Computed values

CuAu-I Al0.5Ga0.5As | GGA-PBE (remark: doubtful) | average ε∞: 11.98 | zero-frequency electronic refractive index (directional average): 3.461
AlBNAs (space group P-6m2) | LDA (remark: doubtful) | average ε∞: 11.91 | zero-frequency electronic refractive index (directional average): 3.451
orthorhombic ordered Cd0.5Zn0.5Se (space group Pmn21) | GGA-PBE (remark: doubtful) | average ε∞: 7.753 | zero-frequency electronic refractive index (directional average): 2.784
orthorhombic ZrO2 (space group Ccce), with the lattice vectors of TiO2 | r²SCAN | average ε∞: 5.116 | zero-frequency electronic refractive index (directional average): 2.262 [measured: unstrained ZrO2 (phase not stated): electronic permittivity 4.84, refractive index 2.13]
trigonal HfSiC2 (space group P3m1) | GGA-PBE (remark: doubtful) | average ε∞: 11.30 | zero-frequency electronic refractive index (directional average): 3.362
Janus SnSSe (space group P3m1), under an applied pressure of 4 GPa | PBE+D3(BJ) (remark: doubtful) | average ε∞: 12.69
SnGe2Si3N8 (space group C2/m), +3.6% uniaxial strain along [100], other dimensions held | GGA-PBEsol (remark: doubtful) | average ε∞: 6.530
diamond (C), under an applied pressure of 2 GPa | GGA-PBEsol | average ε∞: 5.790 | zero-frequency electronic refractive index (directional average): 2.406 | optical birefringence (extraordinary minus ordinary): 0.000 [measured: C (diamond, Fd-3m) at ambient pressure: electronic permittivity 5.66 (square of optical refractive index), refractive index 2.4195 (at 589 nm); C (graphite, P63/mmc) at ambient pressure: size of the birefringence 0.5 (single crystal)]